First-principles data

Compound; Space group; Case; Theory; Remark; Result
amorphous oxide with a metal composition of In:Ga:Zn = 2:1:2; -; "O atom (of a hydroxyl; neighbours Zn at 2.08 Å (which has 5 O), In at 2.29 Å (4 O); H at 0.967 Å; 0.97 Å from the defect) at interstitial H (charge -1; as a hydroxyl; nearest metals Zn at 2.5 Å, In at 2.7 Å, Ga at 2.7 Å, Ga at 2.9 Å and Ga at 3.0 Å)"; r²SCAN; "not checked against measurements; a learned potential made the glass; it may ionize in a larger cell; metals trap two of the electrons, and in HSE06 such forms are almost never as stable as charge +1; includes a lasting rearrangement of the glass; without the cell's charged background, about 0.2 eV higher per unit of positive charge; with the core hole its sign may differ"; "initial-state O 1s core-level binding energy shift relative to the O average in the defect-free film 0.06 eV; O 1s binding energy shift without final-state effects, relative to the same atom in the absence of the defect 0.39 eV"
the gas-phase dissociation HfCl2(OEt)⁻ → HfCl(OEt)⁻ + Cl; -; -; ωB97M-V//ωB97X-D3(BJ); not checked against measurements; dissociation energy at 0 K 5.31 eV
gas-phase ion-pair formation e⁻ + AlCl2(OEt) → AlCl2⁻ + OEt⁺ (rearranged) + e⁻; -; -; r2SCAN-D4//ωB97X-D3(BJ); not checked against measurements; 0 K thermochemical threshold energy 8.88 eV
monoclinic HfO2(010) between TiN(001) electrodes with 3.7 more O per nm²; -; "Mg on Hf's site (3.2 Å into the monoclinic HfO2(010) from the electrode's outer plane; nearest its centre are Mg at 0.0 Å, O at 2.0 Å and O at 2.0 Å) in a stack"; PBEsol on r2SCAN geometries; "atoms' shifts narrowly missed their lab check; one small model of the interface"; "initial-state Hf 4f XPS shift produced by the defect at a single atomic site 3.2 Å from its center -0.08 eV; initial-state O 1s XPS shift produced by the defect at a single atomic site 3.3 Å from its center -0.08 eV; initial-state Ti 2p XPS shift produced by the defect at a single atomic site 3.3 Å from its center -0.47 eV; change in Hf 4f binding energy on introducing the defect (initial-state model, single atom, lower in value of 2 kinds of site 3.4 Å from the defect centre) -0.32 eV; change in Hf 4f binding energy on introducing the defect (initial-state model, single atom, higher in value of 2 kinds of site 3.4 Å from the defect centre) 0.01 eV; initial-state N 1s XPS shift produced by the defect at a single atomic site 3.5 Å from its center -0.15 eV"
AuBi2La; P4/nmm; geometry optimized at the r²SCAN level; r²SCAN; without dispersion, so weakly bound layers or chains may lie too far apart; "ρλ along the a axis at constant λ 18.0 ×10⁻¹⁶ Ω m²; product of bulk resistivity and electron mean free path for current along c, with constant mean free path 38.8 ×10⁻¹⁶ Ω m²; resistivity-mean free path product ρλ in the constant-λ approximation (from the orientationally averaged conductivity) 21.9 ×10⁻¹⁶ Ω m²"
atomic I adsorbed on Si-terminated TaSi2(10-12) precovered with 6.5 I per nm²; -; simulation cell of 1.53 nm² in the surface plane; rev-vdW-DF2; the search may have missed a lower arrangement of the layer; "nearest-neighbour I_ads–Si_surf distance 2.54 Å; nearest-neighbour I_ads–Ta_surf distance 2.92 Å"
reaction RuCp2* → Ru(cyclo[CCHCHCHCH])(Cp)* + H* on Ru(0001) precovered with 5.0 O per nm²; -; simulation cell of 1.59 nm² in the surface plane; RPBE//rev-vdW-DF2; -; ΔETS relative to the clean surface (gas-phase reference for both) 0.28 eV
W5Si3; I4/mcm; interstitial W, having pushed one Si off its site; RPBE + defect scattering theory; "not checked against measurements; less reliable, as a host atom has left its site; spin-orbit coupling would change it"; Tr(Δρ0)/(3c) (c → 0) 127 μΩ cm per at.%